Crystal; Symmetry; System; Method; out-of-plane strain ε_⊥ for the (0001) orientation [%]
PtAuNi2Si2; P3m1; -1% biaxial strain in the (0001) plane; DFT-LDA; 1.545
PbSbAsO₆; P-31c; biaxially strained by +1.2% in the (0001) plane; GGA-PBEsol; -1.264
Co₃Ti₃Si₂Ge; P-6; biaxially strained by -2% in the (0001) plane; GGA-PBE; 1.931
In₃P₂As; P3m1; biaxially strained by -2% in the (0001) plane; DFT-LDA; 1.181
MnBe₂; P6₃/mmc; biaxially strained by +0.8% in the (0001) plane; GGA-PBEsol; -0.333
anti-CdI2-type Ti₂O; P-3m1; biaxially strained by -3% in the (0001) plane; GGA-PBE; 2.095
GaInCu₂O₄; P-3m1; biaxially strained by -1.2% in the (0001) plane; GGA-PBE; 0.623
In₄Te₂SeS; P3m1; biaxially strained by -1% in the (0001) plane; PBE+D3(BJ); 0.842
GaN; -; biaxially strained by +2% in the (0001) plane; GGA-PBEsol; -0.950
Ti₂Zr₃Pb₅O₁₅; R3m; biaxially strained by -1.2% in the (0001) plane; GGA-PBE; 0.832
CuAg₂Co₃; P3m1; biaxially strained by -0.8% in the (0001) plane; GGA-PBE; 0.619
Mo₂AlKO₈; P-3m1; biaxially strained by +1.2% in the (0001) plane; GGA-PBE; -1.020
hexagonal LaCl₃; -; biaxially strained by +1.2% in the (0001) plane; GGA-PBE; -1.021
Ge₂BiSbTe₅; R3m; biaxially strained by -0.8% in the (0001) plane; rev-vdW-DF2; 0.645
Sc4InN5; R-3m; -2% biaxial strain in the (0001) plane; DFT-LDA; 1.073
Fe2Co4InAl; R-3m; +1.2% biaxial strain in the (0001) plane; GGA-PBEsol; -0.815
TiSi₂C₃; P3m1; biaxially strained by -3% in the (0001) plane; GGA-PBEsol; 1.430
ordered SnS₀.₅Se₁.₅; P-3m1; biaxially strained by +1% in the (0001) plane; r2SCAN+D3(BJ); -0.856
Al₁₀CoTa; R-3; biaxially strained by -1.6% in the (0001) plane; GGA-PBEsol; 0.883
Hf2Zr2CN2; R3m; +0.75% biaxial strain in the (0001) plane; GGA-PBEsol; -0.468
InCuI₄; P-3m1; biaxially strained by +1.2% in the (0001) plane; PBE+D3(BJ); -1.086
Ti₂Zr; P6/mmm; biaxially strained by +0.5% in the (0001) plane; GGA-PBEsol; -0.320
HfPbLa₂O₆; R-3; biaxially strained by -1.5% in the (0001) plane; GGA-PBE; 1.098
MoNbSe₃S; P3m1; biaxially strained by -3% in the (0001) plane; PBE+D3(BJ); 1.126
HfSiC₂; P6₃mc; biaxially strained by +1.6% in the (0001) plane; GGA-PBEsol; -1.538
19H-SiC; P3m1; +1.2% biaxial strain in the (0001) plane; GGA-PBE; -0.221
ordered W₀.₅Mo₀.₅Se₂; P-6m2; biaxially strained by -3.6% in the (0001) plane; rev-vdW-DF2; 1.770
TaNb2C3; P-6m2; +2.4% biaxial strain in the (0001) plane; GGA-PBEsol; -0.670
BiSbS₂; P3m1; biaxially strained by +2.4% in the (0001) plane; PBE+D3(BJ); -3.009
Mo₃TaS₅Se₃; P3m1; biaxially strained by +3% in the (0001) plane; r2SCAN+D3(BJ); -1.062
Hf₃SnO₈; P3m1; biaxially strained by +1% in the (0001) plane; DFT-LDA; -1.397
Sc₂Ge₂Te₅; P-3m1; biaxially strained by +2.4% in the (0001) plane; rev-vdW-DF2; -1.734